With GGA-PBE, we obtain for an orthorhombic AuPd2Mn3(010) slab in #65 (t_film = 18.1 Å) a work function of 4.10 eV. With revPBE, we obtain for the (001) surface of Co in Fm-3m (8.8 Å film) a work function of 4.03 eV. Experiment gives Co (fcc, Fm-3m) a work function of 5 eV. Calculations on a freestanding sheet of rhombohedral GeBi2Te4 in #160 (N = 2 layers) with HSE06 hybrid DFT (remark: doubtful: the step to a band edge, which was taken from another method's bands, may not hold here) yield a work function of 5.75 eV. With GGA-PBE, we obtain for a B2 AuLu(110) slab in #221 (t_film = 15.0 Å) a work function of 3.59 eV. Calculations on a freestanding sheet of tetragonal CuSnO2 in #99 (1 layer thick) with DFT-LDA (remark: doubtful) yield a work function of 5.17 eV. Calculations on a (100)-oriented film of ordered RuGe0.5Si0.5 (thickness ≈ 10 Å, Sn substituted for the outermost Ge) with GGA-PBE yield a work function of 4.35 eV. Calculations on the (100) surface of GaAl6 in C2/m (9.4 Å film) with DFT-LDA yield a work function of 4.07 eV. Calculations on a (11-20) film of Si5C (about 7 Å thick ({110} on the underlying cubic axes)) with revPBE yield a work function of 4.79 eV. Calculations on an orthorhombic IrNiSi2(100) slab in #31 (t_film = 6.9 Å) with GGA-PBEsol yield a work function of 4.96 eV. Calculations on a (001)-oriented film of NiSi (thickness ≈ 8 Å, Pd substituted for the outermost Ni) with GGA-PBEsol yield a work function of 4.65 eV. With GGA-PBE, we obtain for a cubic Cu(111) slab in #225 (t_film = 12.6 Å) a work function of 4.77 eV. Measurements on the (111) surface of Cu (Fm-3m) find a work function of 4.76 eV ((111) face, photoelectric). Calculations on a freestanding sheet of monoclinic ReMoS4 in #6 (N = 2 layers) with r2SCAN+rVV10 (remark: doubtful: the result may have an error that comes from the set-up or the analysis) yield a work function of 4.57 eV. Calculations on a tetragonal CdHf(110) slab in #129 (t_film = 6.4 Å) with r2SCAN+D3(BJ) yield a work function of 3.80 eV. Calculations on a (001) film of CaGe (about 8 Å thick) with DFT-LDA yield a work function of 3.75 eV. With r2SCAN meta-GGA, we obtain for a (110)-oriented film of AlNi (thickness ≈ 12 Å, Pt substituted for the outermost Al) a work function of 5.16 eV. With rev-vdW-DF2, we obtain for a freestanding sheet of monoclinic CuSb4AlTe8 in #12 (N = 2 layers) a work function of 4.56 eV. Calculations on a monoclinic Ti4ZrHfN6(100) slab in #12 (t_film = 4.6 Å) with GGA-PBEsol yield a work function of 3.51 eV. Calculations on an orthorhombic ordered WSi1.5Ge0.5(010) slab in #38 (t_film = 6.9 Å) with DFT-LDA yield a work function of 4.59 eV. With GGA-PBEsol, we obtain for an orthorhombic AlCuRhNi(110) slab in #25 (t_film = 6.4 Å) a work function of 4.93 eV. With GGA-PBEsol, we obtain for the (11-20) surface of TiHfCN in R-3m (6.3 Å film) a work function of 3.43 eV. Calculations on a hexagonal Au2La(10-11) slab in #191 (t_film = 13.5 Å) with r2SCAN meta-GGA yield a work function of 3.23 eV. Calculations on an orthorhombic Ti3CN2(001) slab in #71 (t_film = 13.6 Å) with GGA-PBE yield a work function of 2.95 eV. Calculations on the (100) surface of KCu3S2 in C2/m (6.6 Å film) with r2SCAN meta-GGA yield a work function of 3.27 eV. Calculations on an orthorhombic Al2Ti(100) slab in #65 (t_film = 5.9 Å) with GGA-PBE yield a work function of 4.18 eV. Calculations on a (110)-oriented film of WSi2 (~9 Å thick) with GGA-PBE yield a work function of 4.33 eV. Calculations on a tetragonal Sn4PbSe5(100) slab in #139 (t_film = 6.3 Å) with r2SCAN meta-GGA yield a work function of 4.28 eV. Calculations on a fcc Au(001) slab (t_film = 10.2 Å) with RPBE yield a work function of 4.85 eV. Experimentally, it has a work function of 5.47 eV (fcc, single crystal, (001) face). With GGA-PBE, we obtain for a monoclinic NbTiGeSi3(100) slab in #5 (t_film = 8.4 Å) a work function of 4.35 eV. Calculations on a L12 Sn3La(111) slab (t_film = 8.2 Å) with GGA-PBEsol yield a work function of 3.85 eV. Calculations on a freestanding sheet of rhombohedral ZnCuAsBr in #160 (N = 2 layers) with GGA-PBEsol (remark: doubtful) yield a work function of 4.99 eV. Calculations on a sheet of Ge2Sb4SeTe7 in Cm (2 layers) with rVV10 (remark: doubtful) yield a work function of 4.55 eV. With r2SCAN meta-GGA, we obtain for the (110) surface of In in I4/mmm (14.6 Å film) a work function of 4.03 eV. Measurements on In (tetragonal, In type, I4/mmm) find a work function of 4.08 eV.